DFT results

Ti:HfO2 in the antipolar Pbca phase, 6.25 cation% Ti (Hf30Ti2O64 SQS supercell, one configuration, matched to the polar phase's (111) plane at +2% biaxial strain, own lowest-energy orientation) was studied in r2SCAN+rVV10, where its average AIM (Bader) charge of Ti equals 2.35 e, its average AIM (Bader) charge of Hf equals 2.73 e and its average AIM (Bader) charge of O equals -1.35 e.
Within r2SCAN+rVV10, Ti-alloyed polar Pca2₁ Hf0.5Zr0.5O2 with Ti on 6.25% of cation sites ((001) film, -1% biaxial strain, one Hf15Zr15Ti2O64 SQS) is found to have an average AIM (Bader) charge of Ti of 2.36 e, an average AIM (Bader) charge of Hf of 2.73 e, an average AIM (Bader) charge of Zr of 2.69 e and an average AIM (Bader) charge of O of -1.34 e.
polar orthorhombic (Pca21) ZrO2 with Ti on 6.25% of the cation sites ((111) film at +2% biaxial strain, one quasi-random Zr30Ti2O64 cell) was studied in r2SCAN+rVV10, where its average AIM (Bader) charge of Ti equals 2.35 e, its average AIM (Bader) charge of Zr equals 2.69 e and its average AIM (Bader) charge of O equals -1.33 e.
P21/c Hf0.5Zr0.5O2 with 9.38% of the cations replaced by Ti (zero external stress, random alloy modelled by one Zr15Hf14Ti3O64 SQS) was studied in r2SCAN+rVV10, where its average AIM (Bader) charge of Ti equals 2.35 e, its average AIM (Bader) charge of Hf equals 2.72 e, its average AIM (Bader) charge of Zr equals 2.68 e and its average AIM (Bader) charge of O equals -1.33 e.